DFT results

Q: What does DFT-PBEsol give for the (110) face of TaVWSi6 (space group #107) (film thickness 9.0 Å)?
A: The surface energy γ is 2.42 J/m^2.

Task: estimate the DFT-HSE06 result for the (110) face of NaCl-type NaI (film thickness 4.5 Å).
Answer: CBM depth below vacuum 2.08 eV
In the lab, NaI (Fm-3m) shows an electron affinity of 1.5 eV.